DFT results

CuCrB in Cmcm by r²SCAN -> volume 9.7 Å³/atom
alpha-GeTe in R3m by optB86b-vdW -> theoretical least direct gap 0.69 eV